Simulation summary

Compound; Case; Method; Remark; Result
substitutional Br on one Si site 6.1 Å below the Si-terminated CoSi₂(111) surface; -; r²SCAN+rVV10 on rescaled rev-vdW-DF2 geometries; "the same calculation in rev-vdW-DF2 missed its lab check on pure metals; the thin clean slab is slightly more stable with its upper planes slid"; substitution energy (Br taken from gaseous HBr minus ½ H2, Si returned to solid Si) 3.70 eV
N-substituted hexagonal MoSi₂(10-11) (one Mo site, 1.2 Å below the Si-terminated surface); N relaxes off the site; r²SCAN+rVV10 on rescaled rev-vdW-DF2 geometries; the same calculation in rev-vdW-DF2 missed its lab check on pure metals; "substitution energy (N taken from gaseous NH3 minus 3/2 H2, Mo returned to solid Mo) 1.83 eV; segregation energy (from the like site 4.6 Å deep, negative if this site is favored) -2.89 eV"
one Mg-for-Si substitution 2.5 Å deep in tetragonal WSi₂(112) with Si termination; -; RPBE on rescaled rev-vdW-DF2 geometries; the same calculation in rev-vdW-DF2 missed its lab check on pure metals; "substitution energy (Mg taken from solid Mg, Si returned to solid Si) 1.49 eV; segregation energy (from the like site 4.4 Å deep, negative if this site is favored) -0.02 eV"
single tin solute atom on a substitutional site 2.1 Å below the (0001) surface of ruthenium; -; BEEF-vdW on rescaled rev-vdW-DF2 geometries; the same calculation in rev-vdW-DF2 missed its lab check on pure metals; "substitution energy (Sn taken from solid α-Sn, Ru returned to solid Ru) 0.70 eV; segregation energy (from the like site 4.2 Å deep, negative if this site is favored) -0.02 eV"